First-principles data

Task: estimate the DFT (r2SCAN) result for Ag2HgGeSe2S2 (space group Pc) (no spin).
Answer: ΔEf -0.28 eV/atom

Q: What does r2SCAN (on a learned potential's structures, which DFT didn't relax again where its forces were small, with any size correction from that potential's own relaxations) give for Ti3Nd2O9 (space group #165) (ion: Cu, by: interstitial, directions: 1)?
A: The Em (Cu_i, lowest-barrier path) is 4.10 eV.

Task: estimate the r2SCAN+rVV10 result for SrCaSn (space group Pnma).
Answer: calculated bandgap energy 0.55 eV

Q: What does r2SCAN+rVV10 give for W2Se3S4 (space group #5)?
A: The mass per unit volume is 5.82 g/cm³, the signed distance to the hull of all other phases (positive above) is 39 meV per atom and the E_coh is 4.71 eV/atom.

Q: What does r2SCAN+rVV10 give for a neutral Ag vacancy defect in AgKSe (space group #194)?
A: The net magnetic moment of the vacancy supercell relative to the pristine supercell is 0.00 Bohr magnetons.

Task: estimate the DFT (r2SCAN) result for V5MnCoN7 (space group #156).
Answer: modulus of rigidity (G) 208 GPa and elastic modulus (E) 510 GPa

Task: estimate the DFT (PBEsol) result for TaYLa2O7 (space group #63).
Answer: net magnetic moment μ 0.00 μB/atom

Q: What does GW (G0W0@r2SCAN) give for Y3DyS6 (space group #11) (start: r²SCAN) (remark: 4f levels left out)?
A: The calculated bandgap energy is 1.77 eV.